Calculated properties

- layer of SiO2 on top of Si3N4, interstitial Si (charge +2; 6.8 Å into the amorphous Si3N4 from the interface; nearest its centre are Si at 0.0 Å, N at 1.7 Å and N at 1.7 Å) in a stack: PBEsol on HSE06 geometries (remark: atoms' shifts narrowly missed their lab check; one small model of the interface; includes a wider rearrangement of the stack; a bond of the stack has broken) Si 2p ΔBE due to the defect (initial state, single atom, r = 3.2 Å from the defect centre) 1.03 eV, defect-induced N 1s BE shift without final-state effects (one atom 3.2 Å from the defect center, lower signed value of the 2 site types there) 0.00 eV, defect-induced initial-state N 1s binding-energy shift for one atom 3.2 Å from the defect center (higher-valued of 2 site types at that distance) 0.15 eV
- SiO2/4H-SiC(11-20) interface, Si on C's site (charge +4; 2.4 Å into the 4H-SiC from the interface; nearest its centre are Si at 0.0 Å, C at 1.9 Å and C at 1.9 Å) in a stack: PBEsol on HSE06 geometries (remark: atoms' shifts narrowly missed their lab check; one small model of the interface; includes a wider rearrangement of the stack; atoms move off their sites) defect-induced Si 2p BE shift without final-state effects (one atom 3.2 Å from the defect center, lower signed value of the 2 site types there) 1.59 eV, defect-induced initial-state Si 2p binding-energy shift for one atom 3.2 Å from the defect center (higher-valued of 2 site types at that distance) 1.93 eV, O 1s ΔBE due to the defect (initial state, single atom, r = 3.4 Å from the defect centre) 3.47 eV